First-principles data

LAK on r²SCAN geometries predicts that a Zn atom (neighbours O at 1.94, 2.00, 2.01 and 2.16 Å; H at 1.69 Å; nearest metal Zn at 2.90 Å; 1.69 Å from the defect) at interstitial H (charge 0; as H on metal; nearest metals Zn at 1.7 Å, Ga at 2.1 Å, Zn at 2.8 Å, Ga at 3.2 Å and In at 3.4 Å) in a-InGaZnO$_4$ cooled at a rate of 3 × 10¹² K/s (remark: a learned potential made the glass; the isotropic part lacks core polarization; this form is never the stable one in HSE06) has an isotropic part of the ⁶⁷Zn hyperfine interaction of -17.4 MHz, a smallest-magnitude principal value of the ⁶⁷Zn hyperfine tensor of 4.7 MHz, a ⁶⁷Zn hyperfine coupling A$_{yy}$ (intermediate-magnitude principal value) of -19.2 MHz and a principal value of A(⁶⁷Zn) with the largest magnitude of -37.9 MHz.
LAK on r²SCAN geometries predicts that a Zn atom (neighbours O at 1.92, 1.95 and 1.96 Å; nearest metal Zn at 2.53 Å; 2.19 Å from the defect) with the most spin in its sphere at an O vacancy (charge +1; the missing O was bonded to 5 Zn; nearest metals Zn at 2.2 Å, Zn at 2.2 Å, Zn at 2.3 Å, Zn at 2.4 Å and Zn at 2.7 Å) in non-crystalline Ga-Zn oxide of metal composition Ga:Zn = 1:5 (remark: not checked against measurements; a learned potential made the glass; it may ionize in a larger cell; the isotropic part lacks core polarization; this form is never the stable one in HSE06) has an isotropic part of the ⁶⁷Zn hyperfine interaction of 238 MHz, a smallest-magnitude principal value of the ⁶⁷Zn hyperfine tensor of 226 MHz, a ⁶⁷Zn hyperfine coupling A$_{yy}$ (intermediate-magnitude principal value) of 230 MHz and a principal value of A(⁶⁷Zn) with the largest magnitude of 257 MHz.
HSE06 on r²SCAN geometries predicts that a Zn atom (neighbours O at 1.96, 1.97, 1.98 and 2.01 Å; nearest metal Zn at 2.75 Å; 4.77 Å from the defect) at an O vacancy (charge +1; the missing O was bonded to 2 Ga and 2 Zn; nearest metals Ga at 1.8 Å, Ga at 1.8 Å, Zn at 2.3 Å, Zn at 2.4 Å and Zn at 3.5 Å) in amorphous Ga-Zn oxide (Ga:Zn = 1:1) (remark: not checked against measurements; a learned potential made the glass; the isotropic part lacks core polarization; this form is never the stable one in HSE06) has an isotropic part of the ⁶⁷Zn hyperfine interaction of 10.9 MHz, a smallest-magnitude principal value of the ⁶⁷Zn hyperfine tensor of 10.3 MHz, a ⁶⁷Zn hyperfine coupling A$_{yy}$ (intermediate-magnitude principal value) of 10.5 MHz and a principal value of A(⁶⁷Zn) with the largest magnitude of 11.9 MHz.
HSE06 on r²SCAN geometries predicts that a Zn atom (neighbours O at 1.82, 1.93 and 2.05 Å; nearest metal Zn at 2.51 Å; 2.3 Å from the defect) at an O vacancy (charge +1; the missing O was bonded to 1 Ga and 3 Zn; nearest metals Zn at 2.0 Å, Zn at 2.1 Å, Zn at 2.3 Å, Zn at 3.0 Å and Ga at 3.0 Å) in non-crystalline Ga-Zn oxide of metal composition Ga:Zn = 1:2 (remark: not checked against measurements; a learned potential made the glass; the isotropic part lacks core polarization; this form is never the stable one in HSE06) has an isotropic part of the ⁶⁷Zn hyperfine interaction of 94.0 MHz, a smallest-magnitude principal value of the ⁶⁷Zn hyperfine tensor of 84.0 MHz, a ⁶⁷Zn hyperfine coupling A$_{yy}$ (intermediate-magnitude principal value) of 88.0 MHz and a principal value of A(⁶⁷Zn) with the largest magnitude of 111 MHz.